formula & case & functional & remark & result \\
\hline
amorphous indium gallium oxide with an atomic In:Ga ratio of 1:5 & Ga atom (bonded to 4 O at 1.83 to 1.95 Å), defect-free, quenched sample 7 & HSE06 on r²SCAN geometries & such values missed their lab check; a learned potential made the glass & quadrupole interaction constant C_Q of the ⁷¹Ga nucleus 26.6 MHz \\
amorphous Ga-Zn oxide (Ga:Zn = 5:1) & Ga atom (bonded to 4 O and 1 H; to 5 O without the defect; 2.02 Å from the defect) at an O vacancy holding one H (charge +1; as H on metal; the missing O was bonded to 3 Ga; nearest metals Ga at 1.9 Å, Ga at 2.0 Å, Ga at 2.1 Å, Ga at 3.0 Å and Ga at 3.5 Å) & LAK on r²SCAN geometries & such values missed their lab check; a learned potential made the glass & quadrupole interaction constant C_Q of the ⁷¹Ga nucleus -21.1 MHz \\
amorphous Ga$_2$O$_3$ & Ga atom (bonded to 5 O at 1.90 to 2.02 Å), defect-free, quenched sample 6 & r2SCAN & such values missed their lab check; a learned potential made the glass; the sign means little, as η is near 1 & quadrupole interaction constant C_Q of the ⁷¹Ga nucleus -18.5 MHz; electric-field-gradient (EFG) asymmetry η 0.96 \\